First-principles data

* Cd4PbS3Te2 (R3m): SevenNet-0+D3(BJ) (machine-learned potential) (remark: without LO-TO splitting) top zone-centre optical mode 270 cm^-1